First-principles data

We ran DFT (r2SCAN) on an O atom (of a hydroxyl; neighbours Ga at 1.88 Å (which has 4 O), Ga at 2.06 Å (6 O), In at 2.57 Å (6 O); H at 1.015 Å; 1.01 Å from the defect) at interstitial H (charge -1; as a hydroxyl; nearest metals Ga at 2.4 Å, Ga at 2.5 Å, Ga at 2.7 Å, In at 2.8 Å and Ga at 2.9 Å) in amorphous InGaZnO4 (remark: such values missed their lab check; a learned potential made the glass; it may ionize in a larger cell; metals trap two of the electrons, and in HSE06 such forms are almost never as stable as charge +1) and found that its quadrupole coupling C_Q of ¹⁷O is 4.60 MHz and its field-gradient asymmetry η is 0.62.

We ran HSE06 on r2SCAN geometries on an O atom (bonded to 4 In; to 3 In without the defect; 2.52 Å from the defect) at interstitial H (charge -1; as H on metal; nearest metals In at 1.8 Å, In at 1.9 Å, Ga at 3.1 Å, Ga at 3.3 Å and In at 3.3 Å) in amorphous indium gallium zinc oxide with an atomic ratio of In:Ga:Zn = 10:1:1 (remark: such values missed their lab check; a learned potential made the glass; usually not the lowest form at this charge; includes a lasting rearrangement of the glass) and found that its quadrupole coupling C_Q of ¹⁷O is 3.31 MHz.

We ran DFT (r2SCAN) on an O atom (bonded to 1 In, 2 Ga and 1 Zn; 3.40 Å from the defect) at an O vacancy holding one H (charge +1; as H on metal; the missing O was bonded to 2 In, 1 Ga and 1 Zn; nearest metals Zn at 1.9 Å, In at 2.2 Å, Ga at 2.4 Å, In at 2.6 Å and Zn at 3.1 Å) in amorphous In-Ga-Zn oxide (In:Ga:Zn = 2:1:2) (remark: such values missed their lab check; a learned potential made the glass) and found that its quadrupole coupling C_Q of ¹⁷O is -3.36 MHz and its field-gradient asymmetry η is 0.43.

When an O atom (bonded to 1 Ga and 3 Zn at 1.84 to 2.11 Å) in amorphous indium gallium zinc oxide with an atomic ratio of In:Ga:Zn = 2:1:3 (pristine, quenched model 2) is calculated with DFT (r2SCAN) (remark: such values missed their lab check; a learned potential made the glass), the quadrupole coupling C_Q of ¹⁷O is -2.60 MHz and the field-gradient asymmetry η is 0.68.

When an O atom (bonded to 4 Zn; 3.30 Å from the defect) at an O vacancy (charge +2; the missing O was bonded to 1 Ga and 3 Zn; nearest metals Ga at 2.1 Å, Zn at 2.4 Å, Zn at 2.4 Å, Zn at 2.6 Å and Zn at 2.9 Å) in amorphous In-Ga-Zn oxide (In:Ga:Zn = 1:3:6) is calculated with DFT (r2SCAN) (remark: such values missed their lab check; a learned potential made the glass; includes a lasting rearrangement of the glass), the quadrupole coupling C_Q of ¹⁷O is 1.15 MHz and the field-gradient asymmetry η is 0.69.

We ran LAK on r2SCAN geometries on an O atom (bonded to 3 In and 1 Ga at 1.93 to 2.30 Å) in amorphous indium gallium zinc oxide with an atomic ratio of In:Ga:Zn = 2:2:1 (pristine, quenched model 1) (remark: such values missed their lab check; a learned potential made the glass) and found that its quadrupole coupling C_Q of ¹⁷O is -3.16 MHz.

When an O atom (bonded to 2 In and 1 Zn; 3.22 Å from the defect) at an O vacancy (charge 0; the missing O was bonded to 1 In, 1 Ga and 1 Zn; nearest metals In at 1.4 Å, Zn at 1.9 Å, Zn at 2.7 Å, Ga at 3.1 Å and In at 3.4 Å) in amorphous indium gallium zinc oxide with an atomic ratio of In:Ga:Zn = 4:2:3 is calculated with LAK on r2SCAN geometries (remark: such values missed their lab check; a learned potential made the glass), the quadrupole coupling C_Q of ¹⁷O is -2.79 MHz.

When an O atom (bonded to 1 In and 3 Zn; 3.42 Å from the defect) at an O vacancy holding one H (charge +1; as H on metal; the missing O was bonded to 1 In and 3 Zn; nearest metals Zn at 2.0 Å, Zn at 2.0 Å, In at 2.4 Å, Zn at 2.4 Å and Zn at 3.2 Å) in a-In-Zn-O (cation ratio In:Zn = 1:3) is calculated with DFT (r2SCAN) (remark: such values missed their lab check; a learned potential made the glass), the quadrupole coupling C_Q of ¹⁷O is 2.04 MHz and the field-gradient asymmetry η is 0.25.